Computed values

[transition-state theory on HSE06-D3(BJ)//r²SCAN+rVV10 with a CCSD(T) cluster correction] amorphous SiO₂ surface with 1.4 free OH/nm², etch step (*O)3Si(OH) + HF(g) + NH3(g) → (*O)3SiF + H2O(g) + NH3(g) (HF replacing OH, with NH3 as the proton's relay), reacting Si initially has O nearest neighbors at 1.62, 1.63, 1.65 and 1.66 Å and loses its bond to the one at 1.62 Å, 1.45 nm² cell (remark: r2SCAN+rVV10 missed its lab check on barriers; a lower path may exist; one patch of a glass that a learned potential made; one site of one small amorphous model; the products lie above the transition state; the surface is metastable, as it has a lower form): common logarithm of the rate coefficient in s⁻¹ for crossing the barrier from the adsorbed state at 25 °C = 1.6, common logarithm of the rate coefficient in s⁻¹ for crossing the barrier from the adsorbed state at 250 °C = 6.7, common logarithm of the rate coefficient in s⁻¹ for crossing the barrier from the adsorbed state at 600 °C = 9.5